With GGA-PBE, we obtain for Ca2Sc5O9 (C2/m) a volumetric mass density of 3.88 g/cm^3, an E_compound − E_competing phases of -1 meV per atom, an E_coh of 6.61 eV/atom and a N(EF) of 0.08 per eV per atom.

With DD-r2SCANH with spin-orbit coupling, we obtain for Rb2LiYF6 (Fm-3m) a calculated VBM–CBM gap of 12.75 eV.